Formula & System & Functional & Remark & Result \\
\hline
an isolated pair of neutral Br and Tc atoms & lowest electronic state found, classical scattering by the repulsive part of the potential, by centre-of-mass energy & scalar-relativistic MP2 & not checked against measurements & cross section for momentum transfer at an energy of 100 eV 4.59 Å²; cross section for momentum transfer at an energy of 300 eV 2.95 Å²; cross section for momentum transfer at an energy of 1000 eV 1.59 Å²; cross section for momentum transfer at an energy of 3000 eV 0.835 Å² \\
an isolated pair of neutral Te and Re atoms & lowest electronic state found, classical scattering by the repulsive part of the potential, by centre-of-mass energy & scalar-relativistic r²SCAN & not checked against measurements & cross section for momentum transfer at an energy of 100 eV 5.74 Å²; cross section for momentum transfer at an energy of 300 eV 3.74 Å²; cross section for momentum transfer at an energy of 1000 eV 2.14 Å²; cross section for momentum transfer at an energy of 3000 eV 1.20 Å² \\
isolated neutral Ag–Ta atom pair & classical trajectories on the repulsive branch of the lowest potential curve found, at the stated c.m. energy & scalar-relativistic CCSD(T) & not checked against measurements & cross section for momentum transfer at an energy of 100 eV 5.06 Å²; cross section for momentum transfer at an energy of 300 eV 3.33 Å²; cross section for momentum transfer at an energy of 1000 eV 1.97 Å²; cross section for momentum transfer at an energy of 3000 eV 1.12 Å² \\
isolated neutral Se–Lu atom pair & classical trajectories on the repulsive branch of the lowest potential curve found, at the stated c.m. energy & scalar-relativistic PBE0 & not checked against measurements & cross section for momentum transfer at an energy of 100 eV 4.76 Å²; cross section for momentum transfer at an energy of 300 eV 3.02 Å²; cross section for momentum transfer at an energy of 1000 eV 1.70 Å²; cross section for momentum transfer at an energy of 3000 eV 0.950 Å² \\
isolated neutral Co–Sn atom pair & classical trajectories on the repulsive branch of the lowest potential curve found, at the stated c.m. energy & scalar-relativistic r²SCAN & not checked against measurements & cross section for momentum transfer at an energy of 100 eV 4.36 Å²; cross section for momentum transfer at an energy of 300 eV 2.75 Å²; cross section for momentum transfer at an energy of 1000 eV 1.47 Å²; cross section for momentum transfer at an energy of 3000 eV 0.788 Å² \\
isolated neutral Se–W atom pair & classical trajectories on the repulsive branch of the lowest potential curve found, at the stated c.m. energy & scalar-relativistic MP2 & not checked against measurements; less sure, as one determinant describes the pair poorly & cross section for momentum transfer at an energy of 100 eV 4.75 Å²; cross section for momentum transfer at an energy of 300 eV 3.05 Å²; cross section for momentum transfer at an energy of 1000 eV 1.72 Å² \\
an isolated pair of neutral Nb and Hg atoms & lowest electronic state found, classical scattering by the repulsive part of the potential, by centre-of-mass energy & scalar-relativistic r²SCAN & not checked against measurements & cross section for momentum transfer at an energy of 100 eV 5.43 Å²; cross section for momentum transfer at an energy of 300 eV 3.50 Å²; cross section for momentum transfer at an energy of 1000 eV 2.04 Å²; cross section for momentum transfer at an energy of 3000 eV 1.13 Å² \\
isolated neutral S–Mo atom pair & classical trajectories on the repulsive branch of the lowest potential curve found, at the stated c.m. energy & scalar-relativistic ωB97M-V & not checked against measurements & cross section for momentum transfer at an energy of 100 eV 3.82 Å²; cross section for momentum transfer at an energy of 300 eV 2.36 Å²; cross section for momentum transfer at an energy of 1000 eV 1.18 Å²; cross section for momentum transfer at an energy of 3000 eV 0.568 Å² \\
isolated neutral Al–Nb atom pair & classical trajectories on the repulsive branch of the lowest potential curve found, at the stated c.m. energy & scalar-relativistic r²SCAN & not checked against measurements & cross section for momentum transfer at an energy of 100 eV 3.78 Å²; cross section for momentum transfer at an energy of 300 eV 2.18 Å²; cross section for momentum transfer at an energy of 1000 eV 1.04 Å²; cross section for momentum transfer at an energy of 3000 eV 0.494 Å² \\
an isolated pair of neutral Ne and Ba atoms & lowest electronic state found, classical scattering by the repulsive part of the potential, by centre-of-mass energy & scalar-relativistic CCSD(T) & not checked against measurements & cross section for momentum transfer at an energy of 100 eV 3.60 Å²; cross section for momentum transfer at an energy of 300 eV 2.14 Å²; cross section for momentum transfer at an energy of 1000 eV 1.08 Å² \\
an isolated pair of neutral Be and Zr atoms & lowest electronic state found, classical scattering by the repulsive part of the potential, by centre-of-mass energy & scalar-relativistic PBE0 & not checked against measurements & cross section for momentum transfer at an energy of 100 eV 2.26 Å²; cross section for momentum transfer at an energy of 300 eV 1.20 Å²; cross section for momentum transfer at an energy of 1000 eV 0.526 Å²; cross section for momentum transfer at an energy of 3000 eV 0.208 Å² \\
isolated neutral Ni–Te atom pair & classical trajectories on the repulsive branch of the lowest potential curve found, at the stated c.m. energy & scalar-relativistic LDA & not checked against measurements & cross section for momentum transfer at an energy of 100 eV 4.25 Å²; cross section for momentum transfer at an energy of 300 eV 2.77 Å²; cross section for momentum transfer at an energy of 1000 eV 1.52 Å²; cross section for momentum transfer at an energy of 3000 eV 0.808 Å² \\
isolated neutral Y–Xe atom pair & classical trajectories on the repulsive branch of the lowest potential curve found, at the stated c.m. energy & scalar-relativistic Hartree-Fock & not checked against measurements & cross section for momentum transfer at an energy of 100 eV 6.26 Å²; cross section for momentum transfer at an energy of 300 eV 3.70 Å²; cross section for momentum transfer at an energy of 1000 eV 1.93 Å²; cross section for momentum transfer at an energy of 3000 eV 1.02 Å² \\
an isolated pair of neutral Cl and K atoms & lowest electronic state found, classical scattering by the repulsive part of the potential, by centre-of-mass energy & scalar-relativistic ωB97M-V & not checked against measurements & cross section for momentum transfer at an energy of 100 eV 3.54 Å²; cross section for momentum transfer at an energy of 300 eV 2.02 Å²; cross section for momentum transfer at an energy of 1000 eV 0.885 Å²; cross section for momentum transfer at an energy of 3000 eV 0.382 Å² \\
isolated neutral Li–In atom pair & classical trajectories on the repulsive branch of the lowest potential curve found, at the stated c.m. energy & scalar-relativistic r²SCAN & not checked against measurements & cross section for momentum transfer at an energy of 100 eV 2.16 Å²; cross section for momentum transfer at an energy of 300 eV 1.12 Å²; cross section for momentum transfer at an energy of 1000 eV 0.472 Å²; cross section for momentum transfer at an energy of 3000 eV 0.189 Å² \\
isolated neutral Cs–Pb atom pair & classical trajectories on the repulsive branch of the lowest potential curve found, at the stated c.m. energy & scalar-relativistic MP2 & not checked against measurements & cross section for momentum transfer at an energy of 100 eV 6.56 Å²; cross section for momentum transfer at an energy of 300 eV 4.17 Å²; cross section for momentum transfer at an energy of 1000 eV 2.40 Å²; cross section for momentum transfer at an energy of 3000 eV 1.33 Å² \\
isolated neutral Ag–La atom pair & classical trajectories on the repulsive branch of the lowest potential curve found, at the stated c.m. energy & scalar-relativistic CCSD(T) & not checked against measurements; less sure, as one determinant describes the pair poorly & cross section for momentum transfer at an energy of 100 eV 5.33 Å²; cross section for momentum transfer at an energy of 300 eV 3.51 Å²; cross section for momentum transfer at an energy of 1000 eV 2.04 Å² \\
isolated neutral Al–Sn atom pair & classical trajectories on the repulsive branch of the lowest potential curve found, at the stated c.m. energy & scalar-relativistic Hartree-Fock & not checked against measurements & cross section for momentum transfer at an energy of 100 eV 3.89 Å²; cross section for momentum transfer at an energy of 300 eV 2.34 Å²; cross section for momentum transfer at an energy of 1000 eV 1.18 Å² \\
isolated neutral B–Mg atom pair & classical trajectories on the repulsive branch of the lowest potential curve found, at the stated c.m. energy & scalar-relativistic Hartree-Fock & not checked against measurements & cross section for momentum transfer at an energy of 100 eV 1.60 Å²; cross section for momentum transfer at an energy of 300 eV 0.773 Å²; cross section for momentum transfer at an energy of 1000 eV 0.299 Å²; cross section for momentum transfer at an energy of 3000 eV 0.0965 Å² \\
an isolated pair of neutral Al and Ta atoms & lowest electronic state found, classical scattering by the repulsive part of the potential, by centre-of-mass energy & scalar-relativistic CCSD(T) & not checked against measurements; less sure, as one determinant describes the pair poorly & cross section for momentum transfer at an energy of 100 eV 3.91 Å²; cross section for momentum transfer at an energy of 300 eV 2.34 Å² \\
isolated neutral Mn–Cu atom pair & classical trajectories on the repulsive branch of the lowest potential curve found, at the stated c.m. energy & scalar-relativistic ωB97M-V & not checked against measurements & cross section for momentum transfer at an energy of 100 eV 3.29 Å²; cross section for momentum transfer at an energy of 300 eV 1.99 Å²; cross section for momentum transfer at an energy of 1000 eV 1.06 Å²; cross section for momentum transfer at an energy of 3000 eV 0.560 Å² \\
isolated neutral Ga–Ru atom pair & classical trajectories on the repulsive branch of the lowest potential curve found, at the stated c.m. energy & scalar-relativistic MP2 & not checked against measurements; less sure, as one determinant describes the pair poorly & cross section for momentum transfer at an energy of 100 eV 4.20 Å² \\
an isolated pair of neutral Hf atoms & lowest electronic state found, classical scattering by the repulsive part of the potential, by centre-of-mass energy & scalar-relativistic ωB97M-V & not checked against measurements & cross section for momentum transfer at an energy of 100 eV 5.07 Å²; cross section for momentum transfer at an energy of 300 eV 3.40 Å²; cross section for momentum transfer at an energy of 1000 eV 2.07 Å²; cross section for momentum transfer at an energy of 3000 eV 1.23 Å² \\
isolated neutral Li–Ga atom pair & classical trajectories on the repulsive branch of the lowest potential curve found, at the stated c.m. energy & scalar-relativistic LDA & not checked against measurements & cross section for momentum transfer at an energy of 100 eV 1.61 Å²; cross section for momentum transfer at an energy of 300 eV 0.817 Å²; cross section for momentum transfer at an energy of 1000 eV 0.324 Å²; cross section for momentum transfer at an energy of 3000 eV 0.124 Å² \\